Calculations on Sr6Bi2Mg2Te5 in R-3m with r2SCAN+rVV10 yield a formation energy per atom of -1.61 eV per atom.
With r2SCAN+rVV10, we obtain for Ac4AsP3 in Pm-3m, cubic a formation energy per atom of -1.75 eV per atom.